Simulation summary

crystal; case; theory; remark; distance from the F solute to the nearest Ru atom [angstrom]; distance from the F solute to the nearest Ir atom [angstrom]; Bader charge of the F solute [e]; Voronoi volume of the F solute [Å3]
coherent Ir(111)/Ru(0001) interface doped with F; ground-state site, 1 solute atom / 0.77 nm², 1:1 surface-cell match, in-plane rotation 0°, strain in Ru 0.5% and 0.5%; r²SCAN; an idealized interface, with no sites tried inside the Ru; 2.11; 2.88; -0.65; 13.8